Computed values

| crystal | symmetry | case | theory | remark | result |
|---|---|---|---|---|---|
| β-trisilicon tetranitride | - | Tc replacing Si, net spin 1 μB at charge 0 and 0 μB at charge -1 | DD-r2SCAN | such values missed their lab check | emission width at 0 K (electron capture at charge 0) 0.52 eV; emission width at 0 K (hole capture at charge -1) 0.52 eV |
| Hf(HF)(NH)F(a) → Hf(NH)F(a) + HF(a), HfN(100), Hf/N termination | - | - | harmonic transition-state theory on r2SCAN+rVV10//rev-vdW-DF2 | the same calculation in rev-vdW-DF2 missed its lab check on barriers; freeing the products takes more than this barrier; a reactant or product has no intact minimum | log10 of the forward rate constant in s⁻¹ (200 °C) 8.8; log10 of the forward rate constant in s⁻¹ (300 °C) 9.5; log10 of the forward rate constant in s⁻¹ (400 °C) 10.0 |
| clean Mo(110) | - | surface Mo atom (bonded to 10 Mo, and to N of the adsorbate; 0.2 Å above the adsorbate-free surface's top heavy atom; one of 3 alike) beside intact adsorbed Zr(NEtMe)4, coverage 0.65 per nm² | r2SCAN on r2SCAN+rVV10 geometries | - | Bader charge of Mo (ground state) 0.11 e; Bader charge of Mo (with the core hole, counting its charge) -0.34 e; range of the initial-state Mo 3d5/2 shifts over the like atoms (highest less lowest) 0.06 eV |
| cubic Y2O3 | Ia-3 | N on O's site, charge +2, C1 symmetry | RPBE at r2SCAN's lattice | - | bond length N-O (at the defect) 1.399 Å |
| freestanding (111)-oriented cubic fluorite CeO$_{2}$ (Fm-3m) film 5 cation layers thick | - | with 3 × (O replaced by NH) on each face per 51 Å² cell | r2SCAN on r2SCAN+rVV10 geometries | not checked against measurements; sensitive to the arrangement of H | magnitude of the difference between its faces' vacuum levels 0.00 eV |
| InGaZnO$_{4}$ (amorphous) | - | In atom (neighbours O at 2.07, 2.08, 2.08, 2.16 and 2.17 Å; nearest metal Ga at 3.05 Å; 2.6 Å from the defect) at an O vacancy holding one H (charge 0; as H on metal; the missing O was bonded to 3 In and 1 Zn; nearest metals Zn at 1.8 Å, In at 2.2 Å, In at 2.4 Å, In at 2.6 Å and Zn at 3.0 Å) | LAK on r2SCAN geometries | a learned potential made the glass; it may ionize in a larger cell; this form is never the stable one in HSE06 | net s spin on the atom (in its PAW sphere) 0.005 electrons; net p spin on the atom (in its PAW sphere) 0.002 electrons; net d spin on the atom (in its PAW sphere) 0.001 electrons |
| 4H-carborundum | No. 186 | Cl replacing C neighboring F in an interstitial position, 4H polytype, charge +1, spin 1/2, on the hexagonal site of C, about C1 symmetry, nucleus: C with 4 Si at 1.86 to 1.90 Å, 4.38 Å from the atom with the most spin | hybrid DFT (HSE06) | - | principal ¹³C hyperfine value (smallest in size) 29.0 MHz; principal ¹³C hyperfine value (middle in size) 29.3 MHz; principal ¹³C hyperfine value (largest in size) 32.1 MHz; core-polarization part of the isotropic ¹³C hyperfine coupling -0.05 MHz |
| transition state for gas-phase ligand exchange between ZrHF$_{3}$ and SiH$_{4}$ to give ZrH$_{2}$F$_{2}$ and SiH$_{3}$F | - | singlet path | ωB97X-D3(BJ) | - | magnitude of the imaginary frequency 236 cm-1; Zr-Si distance (additional bond between the two reactants) 2.77 Å; Zr-Si Mayer bond order (additional bond between the two reactants) 0.32; Zr-H distance (additional bond between the two reactants) 2.36 Å; Zr-H Mayer bond order (additional bond between the two reactants) 0.15; total Hirshfeld charge on the first reactant's atoms -0.07 e |